Computed values

dielectric-dependent PBE0 predicts that amorphous Sm$_{0.8}$Si$_{0.2}$O$_{1.37}$N$_{0.15}$ deposited on germanium (remark: a learned potential made the glass; this method failed its lab check; 4f levels left out) has a calculated dielectric film band gap (E$_{g}$) of 4.813 eV.
dielectric-dependent PBE0 gives amorphous Lu0.9Si0.1O1.55 on 4H-SiC (remark: a learned potential made the glass) a calculated dielectric film band gap (E$_{g}$) of 5.878 eV.
dielectric-dependent PBE0 predicts that amorphous Hf$_{0.6}$Ta$_{0.4}$O$_{2.2}$ deposited on 4H-SiC (remark: a learned potential made the glass) has a calculated dielectric film band gap (E$_{g}$) of 5.910 eV.
dielectric-dependent PBE0 predicts that amorphous GeSiO4 on 4H-SiC (remark: a learned potential made the glass) has a calculated dielectric film band gap (E$_{g}$) of 8.215 eV.
dielectric-dependent PBE0 gives amorphous magnesium oxide deposited on InGaAs$_{2}$ (remark: a learned potential made the glass; this method failed its lab check) a calculated dielectric film band gap (E$_{g}$) of 5.660 eV.
dielectric-dependent PBE0 predicts that amorphous Lu$_{0.7}$Hf$_{0.3}$O$_{1.65}$ deposited on silicon (remark: a learned potential made the glass; this method failed its lab check) has a calculated dielectric film band gap (E$_{g}$) of 5.792 eV.
dielectric-dependent PBE0 gives amorphous Ba$_{0.6}$Ti$_{0.4}$O$_{1.2}$N$_{0.13}$ deposited on gallium nitride (remark: a learned potential made the glass) a calculated dielectric film band gap (E$_{g}$) of 4.885 eV.
dielectric-dependent PBE0 gives amorphous Sn$_{0.9}$La$_{0.1}$O$_{1.95}$ deposited on SiGe (remark: a learned potential made the glass; this method failed its lab check) a calculated dielectric film band gap (E$_{g}$) of 3.361 eV.
dielectric-dependent PBE0 gives amorphous MgO$_{0.73}$N$_{0.18}$ deposited on ML tungsten diselenide (remark: a learned potential made the glass; this method failed its lab check) a calculated dielectric film band gap (E$_{g}$) of 3.818 eV.
dielectric-dependent PBE0 gives amorphous Hf$_{0.6}$La$_{0.4}$O$_{1.8}$ deposited on 4H-SiC (remark: a learned potential made the glass) a calculated dielectric film band gap (E$_{g}$) of 5.833 eV.
dielectric-dependent PBE0 gives amorphous La$_{0.9}$Hf$_{0.1}$O$_{1.13}$N$_{0.28}$ deposited on 4H-SiC (remark: a learned potential made the glass) a calculated dielectric film band gap (E$_{g}$) of 3.589 eV.
dielectric-dependent PBE0 gives amorphous B0.9Mg0.1O0.88N0.38 on Ge (remark: a learned potential made the glass; this method failed its lab check) a calculated dielectric film band gap (E$_{g}$) of 7.304 eV.